Calculated properties

## clean (2×2) adatom-reconstructed Si(111) surface, with rest atoms, after uptake of 7.8 I atoms/nm², removal of one surface atom as SiI4(g), 1.53 nm² cell
rev-vdW-DF2//r2SCAN+rVV10 results
remark: not checked against measurements; a rebuilt layer, which a real surface needn't reach; an upper bound
energy required for removal at the least strongly held site found, any ligands being taken from the surface: 2.76 eV

## initially bare Au(111), after adsorbing 3.4 Cl per nm², removal of one surface atom as AuCl(g), 0.87 nm² cell
RPBE//r2SCAN+rVV10 results
remark: not checked against measurements; an upper bound
energy required for removal at the least strongly held site found, any ligands being taken from the surface: 1.66 eV